According to DFT (PBEsol), Te substituting for As (site 2 of 3) in Ga5Al2PAs6 (I-4m2) (1 in 12) (remark: doubtful) has a substitution energy of 1.09 eV. At the MS-PBEl level, an yttrium dopant on a chromium site (YCr) in A15 Cr3Rh (Pm-3n) (substituted fraction x = 1/24) (remark: doubtful: it includes the strain energy of another functional's geometry) shows a substitution energy of 1.32 eV. According to DFT (PBEsol), a tin dopant on a phosphorus site (SnP) (site 1 of 5) in In3Ga5P8 (Amm2) (substituted fraction x = 1/16) (remark: doubtful) has a substitution energy of 1.68 eV. At the DFT (PBEsol) level, a palladium dopant on a cobalt site (PdCo) in CoPt6In (Pmmm) (substituted fraction x = 1/4) shows a substitution energy of 0.19 eV. At the DFT (PBEsol) level, a mercury dopant on a zinc site (HgZn) in Mg5ZnO6 (P-3m1) (substituted fraction x = 1/4) shows a substitution energy of 3.53 eV. At the r²SCAN+rVV10 level, Co substituting for Cu in CaMg2Cu2 (I4/mmm) (1 in 10) shows a substitution energy of 1.21 eV. At the DFT (PBEsol) level, a cobalt dopant on a palladium site (CoPd) in ThPdPb (F-43m) (substituted fraction x = 1/8) shows a substitution energy of 1.39 eV. According to SG4, a niobium dopant on a hafnium site (NbHf) in HfIrAl5 (P4/mmm) (substituted fraction x = 1/4) has a substitution energy of 0.67 eV. At the SevenNet-0 (machine-learned potential) level, a lanthanum dopant on a calcium site (LaCa) in BaCaMg (C2/m) (substituted fraction x = 1/12) shows a substitution energy of 0.31 eV. According to BLYP, a cadmium dopant on a scandium site (CdSc) in Na3ScF6 (P2_1/c) (substituted fraction x = 1/4) (remark: doubtful: it includes the strain energy of another functional's geometry) has a substitution energy of 10.31 eV. At the AM05 level, a tellurium dopant on a titanium site (TeTi) in geikielite (MgTiO3) (R-3) (substituted fraction x = 1/8) (remark: doubtful: it includes the strain energy of another functional's geometry) shows a substitution energy of 7.31 eV. According to PET-OMat-S (machine-learned potential), Hf substituting for Nb in KNaLaNbO5 (P4/nmm) (1 in 4) has a substitution energy of -0.32 eV. According to hybrid DFT (HSE06), N substituting for O in IrO2 (Pa-3) (1 in 16) has a substitution energy of 1.88 eV. According to r²SCAN+rVV10, a cobalt dopant on a hafnium site (CoHf) in Hf2Si (I4/mcm) (substituted fraction x = 1/16) (remark: doubtful: it includes the strain energy of another functional's geometry) has a substitution energy of 2.53 eV. At the hybrid DFT (HSE06) level, Ir substituting for Co in Hf3Co2Cu3 (P31m) (1 in 6) shows a substitution energy of -1.53 eV. At the hybrid DFT (HSE06) level, a bromine dopant on a chlorine site (BrCl) (site 2 of 2) in Fr2AsCl5 (I4mm) (substituted fraction x = 1/20) shows a substitution energy of 0.28 eV.